| Crystal | Space group | System | Theory | Ionization potential (IP) [eV] |
|---|---|---|---|---|
| Al2 Ga2 N3 P1 | R3m, No. 160 | (11-20) slab, 8.2 Å thick layer | HSE06 hybrid DFT | 4.94 |